TiN(111), with a full layer of O in the places of the next N, after adsorbing 12.9 Cl per nm², removal of one surface atom as TiCl3(g), 0.93 nm² cell
functional: RPBE//r2SCAN+rVV10
remark: not checked against measurements; a rebuilt layer, which a real surface needn't reach; an upper bound
lowest-energy removal cost among the sites examined, any ligands taken off the surface: 1.64 eV

hydroxylated anatase TiO2 (001) (4.7 terminal OH nm⁻²) loaded with 6.2 HF nm⁻², removal of one surface atom as H2O(g), cell area 1.28 nm²
functional: HSE06//r2SCAN+rVV10
remark: not checked against measurements; a rebuilt layer, which a real surface needn't reach; an upper bound
lowest-energy removal cost among the sites examined, any ligands taken off the surface: 0.68 eV

H-terminated Si(111) (one H per top Si atom) with 0.9 HCl per nm² adsorbed, removal of one surface atom as SiCl(g), cell area 1.15 nm²
functional: r2SCAN+rVV10
remark: not checked against measurements; a rebuilt layer, which a real surface needn't reach; an upper bound
lowest-energy removal cost among the sites examined, any ligands taken off the surface: 6.39 eV

F-adsorbed Mo(110) (θ = 28.6 F/nm², initially adsorbate-free surface), removal of one surface atom as MoF2(g), cell area 0.84 nm²
functional: r2SCAN+rVV10
remark: not checked against measurements; a rebuilt layer, which a real surface needn't reach; an upper bound
lowest-energy removal cost among the sites examined, any ligands taken off the surface: 3.97 eV

monolayer MoS2, after replacing 2.9 S per nm² by Cl, removal of one surface atom as SCl2(g), 1.40 nm² cell
functional: r2SCAN+rVV10
remark: not checked against measurements; an upper bound
lowest-energy removal cost among the sites examined, any ligands taken off the surface: 6.40 eV

hydroxylated α-Al2O3(0001) (15.3 nm⁻² bridging OH) with 5.1 nm⁻² of the OH exchanged for Br, removal of one surface atom as AlBr3(g), cell area 1.37 nm²
functional: HSE06//r2SCAN+rVV10
remark: not checked against measurements; a rebuilt layer, which a real surface needn't reach; an upper bound
lowest-energy removal cost among the sites examined, any ligands taken off the surface: 2.38 eV

restructured a-SiO2 with F after substituting 2 F for each of 4.1 O atoms per nm², removal of one surface atom as SiF4(g), cell area 1.45 nm²
functional: r2SCAN+rVV10
remark: not checked against measurements; a rebuilt layer, which a real surface needn't reach; an upper bound; one patch of a glass that a learned potential made
lowest-energy removal cost among the sites examined, any ligands taken off the surface: 0.87 eV

AlN(10-10), with one OH on each top Al and one H on each top N, after replacing 4.3 OH per nm² by Cl, removal of one surface atom as AlCl3(g), cell area 0.93 nm²
functional: RPBE//r2SCAN+rVV10
remark: not checked against measurements; an upper bound; the starting surface has a lower form
lowest-energy removal cost among the sites examined, any ligands taken off the surface: 4.62 eV

I-adsorbed Ir(111) (θ = 1.3 I/nm², initially adsorbate-free surface), removal of one surface atom as Ir(g), cell area 0.76 nm²
functional: rev-vdW-DF2//r2SCAN+rVV10
remark: not checked against measurements; an upper bound
lowest-energy removal cost among the sites examined, any ligands taken off the surface: 9.10 eV

Cl-adsorbed Pd(110) (θ = 9.3 Cl/nm², initially adsorbate-free surface), removal of one surface atom as Pd(g), cell area 0.86 nm²
functional: r2SCAN+rVV10
remark: not checked against measurements; a rebuilt layer, which a real surface needn't reach; an upper bound; its electronic state is in doubt; r2SCAN+rVV10's magnetism here may be an artefact
lowest-energy removal cost among the sites examined, any ligands taken off the surface: 4.58 eV

hydroxylated β-Ga2O3(010), with 5.8 terminal OH and 5.8 bridging OH per nm², after replacing 5.8 OH per nm² by Cl, removal of one surface atom as GaCl3(g), 1.37 nm² cell
functional: HSE06//r2SCAN+rVV10
remark: not checked against measurements; an upper bound
lowest-energy removal cost among the sites examined, any ligands taken off the surface: 2.70 eV

originally bare (10-10) face of wurtzite-type ZnO after uptake of 3.0 HCl molecules per square nanometer, removal of one surface atom as ZnCl2(g), cell area 1.34 nm²
functional: HSE06//r2SCAN+rVV10
remark: not checked against measurements; an upper bound
lowest-energy removal cost among the sites examined, any ligands taken off the surface: 2.87 eV

rearranged form of amorphous Ta2O5 with OH, after adsorbing 1.6 HF per nm², removal of one surface atom as H2O(g), 1.27 nm² cell
functional: RPBE//r2SCAN+rVV10
remark: not checked against measurements; an upper bound; one patch of a glass that a learned potential made
lowest-energy removal cost among the sites examined, any ligands taken off the surface: 0.52 eV

initially bare Al(110), after adsorbing 8.9 I per nm², removal of one surface atom as AlI2(g), 0.90 nm² cell
functional: r2SCAN+rVV10
remark: not checked against measurements; a rebuilt layer, which a real surface needn't reach; an upper bound
lowest-energy removal cost among the sites examined, any ligands taken off the surface: 2.24 eV

O-covered RuAl(110) at a coverage of 4.0 O atoms/nm², starting from the clean surface, removal of one surface atom as RuO4(g), cell area 1.00 nm²
functional: RPBE//r2SCAN+rVV10
remark: not checked against measurements; an upper bound; r2SCAN+rVV10's magnetism here may be an artefact; this coverage is unstable against its neighbours, or a lower structure was missed
lowest-energy removal cost among the sites examined, any ligands taken off the surface: 7.77 eV

4H-SiC(0001), with one H on each top Si atom, after adsorbing 8.1 H per nm², removal of one surface atom as SiH4(g), cell area 0.98 nm²
functional: RPBE//r2SCAN+rVV10
remark: not checked against measurements; a rebuilt layer, which a real surface needn't reach; an upper bound; on the hexagonally stacked one of this polytype's two terraces
lowest-energy removal cost among the sites examined, any ligands taken off the surface: 2.16 eV